Calculated properties

Q: What does DFT (PBEsol) give for a neutral W vacancy in W2AlN (P63/mmc) (32-atom cell, from the pure elements)?
A: The formation energy is 0.20 eV.

Q: What does r2SCAN+rVV10 give for a neutral vacancy on the tellurium sublattice (V_Te) (next to 1 Mg and 3 Zn) in MgCd2Zn2Te5 (magnesium cadmium zinc telluride) (No. 8) (30-atom cell, μi = μi(pure element))?
A: The formation energy is 3.65 eV.

Task: estimate the DFT (PBEsol) result for a neutral vacancy on the arsenic sublattice (V_As) in Sr2CsAsCl2 (No. 187) (24-atom cell, μi = μi(pure element)).
Answer: formation energy 3.21 eV

Task: estimate the DFT (PBEsol) result for a neutral tin-on-germanium antisite defect (Sn_Ge) in Cu6SnGe (copper tin germanide) (No. 25) (32-atom cell, μi = μi(pure element)).
Answer: formation energy 0.10 eV